First-principles data

crystal  symmetry  theory  remark  E_form [eV atom⁻¹]
Hf2VWMn4  R-3m  revPBE  doubtful: it includes the strain energy of another functional's geometry  -0.05
Ga2Al3N2As3  Cm  r2SCAN  doubtful: it includes the strain energy of another functional's geometry  -0.55
MgIn4P4O  P-43m  MACE-MPA-0 (machine-learned potential)  -  0.02
Ba2Ag2CS  P-6m2  r2SCAN  -  -0.21